Computed values

- wurtzite GaN (P63mc), As on N's site next to Fe on Ga's site, charge 0, spin 5/2, about C3v symmetry, nucleus: Ga with 4 N at 1.94 to 1.97 Å, 4.71 Å from the atom with the most spin: DD-PBE0 on HSE06 geometries ⁶⁹Ga quadrupolar coupling constant C_Q 5.68 MHz, local spin population from Voronoi analysis 0.004 electrons